Simulation summary

When the (001) surface of NbRhSi [Pnma] (ending in Nb over Si) is calculated with r²SCAN, the γ_surf is 2.91 J m⁻².

We ran r²SCAN+U on the (010) surface of Na3Fe(CO3)(PO4) [P21/m] (ending in half a plane of Na over O) and found that its γ_surf is 0.53 J m⁻².